Computed values

Pt₂RuSc₃ [P4/mmm] / r2SCAN+D3(BJ)+SOC / calculated band gap: 0.00 eV
MnCuF6 [R-3] / DFT-PBEsol (remark: not the ground state) / calculated band gap: 0.00 eV